First-principles data

r2SCAN predicts that Mg2SiGeP2As2 [P1] (P1 order with 58% unlike pairs) has an effective mass of electrons of 0.56 mₑ.

r2SCAN predicts that PbBeZn2Te4 [P3m1] has an effective mass of electrons of 0.76 mₑ.

TASK predicts that RaAgSF [P4/nmm] (+1.5% uniaxial strain along [001]) has an effective mass of electrons of 0.42 mₑ.

mBJ gives SnSi2O6 [C222] an effective mass of electrons of 0.84 mₑ.

mBJ predicts that NaSrTiNbO6 [F-43m] has an effective mass of electrons of 0.63 mₑ.

r²SCAN+D3(BJ) gives C6H2Br2N2O [P212121] (at 1 GPa) an effective mass of electrons of 3.54 mₑ.

rVV10 gives C6H7NO3 [P21/m] (at 3 GPa) an effective mass of electrons of 2.82 mₑ.

GAM predicts that MgCd4Zn3S8 [P3m1] (+0.8% uniaxial strain along [0001]) has an effective mass of electrons of 0.21 mₑ.

rSCAN predicts that InAsF6 [R-3] has an effective mass of electrons of 0.77 mₑ.

mBEEF gives ordered Sc0.625Ga0.375N [Cmm2] (remark: doubtful) an effective mass of electrons of 0.50 mₑ.

MVS predicts that SiO2 [P6322] has an effective mass of electrons of 0.58 mₑ. As measured, SiO2 (amorphous) has an electron mass of 0.5 m_e (film, tunnelling effective mass, thermally grown thin oxide, Fowler-Nordheim tunnelling).

PBEsol gives ScAg2BiS4 [P2/m] (remark: doubtful) an effective mass of electrons of 0.23 mₑ.

SCAN+rVV10 gives GaBN2 [P-4m2] (+2% uniaxial strain along [110]) (remark: doubtful: the result may have an error that comes from the set-up or the analysis) an effective mass of electrons of 0.46 mₑ.

r2SCAN predicts that FrAg2CuS2 [C2/m] has an effective mass of electrons of 0.49 mₑ.

r²SCAN+rVV10 predicts that C7H6P2 [P21] has an effective mass of electrons of 2.59 mₑ.

PBEsol+D3 gives NaGaGeO4 [I-4] an effective mass of electrons of 0.40 mₑ.